According to rev-vdW-DF2, adsorbed Al(iPr-amd)(C2H5) on Ni2Al3(10-11) with Al termination (iPr-amd: N,N'-diisopropylacetamidinate) has a longest intra-adsorbate C-N bond length of 1.57 Å.